When neutral nitrogen at an interstitial site (Nᵢ) in hcp Cu (space group P6₃/mmc, no. 194) (36-atom cell, from the pure elements) is calculated with r²SCAN (remark: doubtful), the E_form is 1.6 eV.

When a neutral sulfur-on-platinum antisite defect (SPt) (site 3 of 3) in Pt₃S₄Se₄Sn (space group P2/m, no. 10) (24-atom cell, from the pure elements) is calculated with GGA-PBE (remark: doubtful: it includes the strain energy of another functional's geometry), the E_form is 2.8 eV.

When a neutral phosphorus vacancy (VP) in Al₂As₃In₂P (space group Fmm2, no. 42) (40-atom cell, from the pure elements) is calculated with GGA-PBE (remark: doubtful), the E_form is 3.0 eV.

We ran PBE+D3(BJ) on a neutral hafnium vacancy (VHf) in HfTe₅ (space group Cmcm, no. 63) (36-atom cell, Te-rich) and found that its E_form is 1.6 eV.

When a neutral Sb-on-In antisite (next to 3 P and 1 Sb) in In5P2AsSb2 (space group Cm) (30-atom cell, from the pure elements) is calculated with LDA (remark: doubtful: it includes the strain energy of another functional's geometry), the E_form is 1.5 eV.

When a neutral O vacancy (next to 1 Ge) in Hf2GeSiO8 (space group I-4) (24-atom cell, from the pure elements) is calculated with GGA-PBEsol (remark: doubtful: it includes the strain energy of another functional's geometry), the E_form is 4.2 eV.

We ran GGA-PBEsol on a neutral Mg vacancy in MgZnSSe (space group P3m1) (36-atom cell, from the pure elements) and found that its E_form is 4.6 eV.

We ran r²SCAN on a neutral Al-on-In antisite in ZnAlInSe4 (space group I-4) (35-atom cell, from the pure elements) and found that its E_form is -0.8 eV.

We ran rev-vdW-DF2 on a neutral niobium-on-tungsten antisite defect (NbW) (site 1 of 2) in MoNbS₈W₂ (space group P3m1, no. 156) (36-atom cell, from the pure elements) (remark: doubtful: it includes the strain energy of another functional's geometry) and found that its E_form is -0.6 eV.

When a neutral tantalum-on-silver antisite defect (TaAg) in AgTa₂ (space group Cmmm, no. 65) (36-atom cell, Ag-rich) is calculated with GGA-PBE, the E_form is -1.1 eV.

When a neutral O vacancy (next to 4 Cd and 2 Zn) in CdZnO2 (space group P4/mmm) (32-atom cell, from the pure elements) is calculated with LDA (remark: doubtful: it includes the strain energy of another functional's geometry), the E_form is 3.1 eV.

We ran GGA-PBEsol on a neutral native nitrogen interstitial (Nᵢ) in rock-salt HfN (space group Fm3̄m, no. 225) (32-atom cell, Hf-rich) and found that its E_form is 6.9 eV.